DFT results

Formula & Space group & System & Functional & Remark & Result \\
\hline
HfO$_{4}$Zr & Pc & $\mathrm{H_{i}}$ defect, ferroelectric orthorhombic phase with alternating (001) planes of Hf and Zr, q = 0, S = 1/2, near-C1 symmetry & hybrid DFT (HSE06) & this charge is never the stable one & integrated spin density summed over all H sites 0.21 electrons; integrated spin density summed over all Hf sites 0.09 electrons; integrated spin density summed over all O sites 0.27 electrons; integrated spin density summed over all Zr sites 0.43 electrons \\
m-O$_{2}$Zr & - & $\mathrm{H_{i}}$-$\mathrm{v_{O}}$ pair, defect charge -2, S = 1/2, O position (4 × Zr, d$_{avg}$ = 2.21 Å), ~C1 point symmetry & r²SCAN on HSE06 geometries & - & integrated spin density summed over all H sites 0.01 electrons; integrated spin density summed over all O sites 0.26 electrons; integrated spin density summed over all Zr sites 0.72 electrons \\
α-quartz O$_{2}$Si & P3$_{2}$21 & $\mathrm{H_{i}}$-$\mathrm{P_{Si}}$ pair, charge state +1, total spin 1/2, approximate point group C1 & hybrid DFT (HSE06) & this charge is never the stable one & integrated spin density summed over all H sites 0.00 electrons; integrated spin density summed over all O sites 0.39 electrons; integrated spin density summed over all P sites 0.60 electrons; integrated spin density summed over all Si sites 0.01 electrons \\
rutile O$_{2}$Ti & P4$_{2}$/mnm & $\mathrm{H_{i}}$ defect, charge state 0, total spin 1/2, approximate point group C1 & DD-PBE0 on HSE06 geometries & - & integrated spin density summed over all H sites 0.00 electrons; integrated spin density summed over all O sites 0.04 electrons; integrated spin density summed over all Ti sites 0.96 electrons \\
monoclinic HfO2 & P21/c & interstitial H next to interstitial O, charge 0, spin 1/2, about C1 symmetry & hybrid DFT (HSE06) & this charge is never the stable one & integrated spin density summed over all H sites 0.00 electrons; integrated spin density summed over all Hf sites -0.02 electrons; integrated spin density summed over all O sites 1.02 electrons \\
Si2N2O & Cmc21 & N on O's site next to interstitial H, charge -1, spin 1/2, about Cs symmetry & hybrid DFT (HSE06) & this charge is never the stable one & integrated spin density summed over all H sites 0.09 electrons; integrated spin density summed over all N sites 0.29 electrons; integrated spin density summed over all O sites 0.09 electrons; integrated spin density summed over all Si sites 0.53 electrons \\
diamond cubic Si & Fd-3m & interstitial H, charge 0, spin 1/2, about D3d symmetry & PBEsol on HSE06 geometries & this charge is never the stable one; probably depends on the cell's size & integrated spin density summed over all H sites 0.05 electrons; integrated spin density summed over all Si sites 0.95 electrons \\